Calculated properties

Q: What does r2SCAN give for perovskite TiCaO₃ (space group Pnma)?
A: The θD from the mean sound velocity is 781.4 K.
In experiments on it, the Debye temperature is 750 K (calorimetric, from low-temperature heat capacity).

Q: What does PET-OMat-S+D3(BJ) (machine-learned potential) give for PbCd2ZnSe4 (space group P1) (P1 order with 58% unlike pairs)?
A: The θD from the mean sound velocity is 152.1 K.

Task: estimate the PBEsol result for Ag₆LaSi₂ (space group P4/mmm) (remark: doubtful).
Answer: θD from the mean sound velocity 273.1 K

Q: What does PBEsol give for LiRbTeBr₄Cl₂ (space group C2) (with the lattice vectors of CsLiTeBr₄Cl₂)?
A: The θD from the mean sound velocity is 110.1 K.

Task: estimate the optB88-vdW result for D022 Al₃Zr (space group I4/mmm).
Answer: θD from the mean sound velocity 550.9 K

Task: estimate the PBEsol result for SrCa4Bi2O2 (space group Pmm2).
Answer: θD from the mean sound velocity 279.6 K

Q: What does AM05 give for LiKCsSb (space group P2₁/m)?
A: The θD from the mean sound velocity is 146.7 K.

Task: estimate the r2SCAN result for MoV₂Ge₆ (space group C222).
Answer: θD from the mean sound velocity 517.3 K